CoMn2O6 (C2/m) by r2SCAN+U+rVV10 => in-plane hole mass 2.9 m_e, m_h* (DOS) 2.7 m_e, effective density of states at the valence band edge at 300 K 1.1e+20 cm⁻³, separation of the two highest valence bands in the VBM spin channel 0.07 eV, magnitude of the VBM offset between spin channels 0.23 eV
AgRh4Sc5 (P4/mmm) by r2SCAN => worst-axis ρ_0λ 16.8 ×10⁻¹⁶ Ω m²